Calculated properties

NaCl-type GaN by GGA-PBE (remark: doubtful: it includes the strain energy of another functional's geometry) → energy relative to the wurtzite structure 478.7 meV/atom
InN (indium nitride) in #187 by PET-OMAD-S (machine-learned potential) → energy relative to the wurtzite structure 503.3 meV/atom
AlN (aluminum nitride) in #194, relaxed from the NiAs structure type by MEAM (force field) → energy relative to the wurtzite structure 222.7 meV/atom
ZnO in P63/mmc by LDA (VWN) (remark: doubtful: it includes the strain energy of another functional's geometry) → energy relative to the wurtzite structure 295.9 meV/atom
CdS (cadmium sulfide) in #187 by LDA (VWN) (remark: doubtful: it includes the strain energy of another functional's geometry) → energy relative to the wurtzite structure 291.5 meV/atom